Computed values

According to LDA, MgGe2SnTe5 (space group P3m1, #156) has a density of states within about 0.2 eV of the Fermi level of 0.609 states/eV per atom.